crystal  system  functional  remark  impurity segregation energy with respect to the substitutional position in bulk Mo (negative = attractive) [eV]
Ar solute at the Σ11 (332)/[1-10] symmetrical tilt grain boundary of bcc Mo  solute on the Mo site 1.7 Å away from the interface plane, boundary area of 0.93 nm² per solute atom  DFT-r2SCAN  this method missed its lab check  -1.08
Sb at the Mo(110)/TiN(111) coincidence interface with Ti-terminated TiN  solute on the most open Mo site, one per 0.98 nm², 14:13 cell match, 0.8° rotation, TiN strain 0.2% and -2.7%  DFT-r2SCAN  not checked against measurements; an idealized interface, with no sites tried inside the TiN  -0.90